non-polar orthorhombic (Pbcn) HfO2 with La on 12.5% of the cation sites and compensating vacancies on 3.12% of the O sites, with the dopants clustered on neighbouring sites, stress-free, Hf28La4O62 cell / HSE06 on r²SCAN+rVV10 geometries (remark: not checked against measurements; the polar phase is strongly distorted) / relative energy with respect to the ferroelectric Pca2_1 phase: 28.5 meV per formula unit
Hf₀.₇₅Zr₀.₂₅O₂ in the tetragonal P42/nmc structure with Sc replacing 6.25% of the cations, charge-balanced by vacancies on 1.56% of the O sites, stress-free, one quasi-random Hf23Zr7Sc2O63 cell / r²SCAN+rVV10 (remark: this method missed its lab check) / relative energy with respect to the ferroelectric Pca2_1 phase: 45.4 meV per formula unit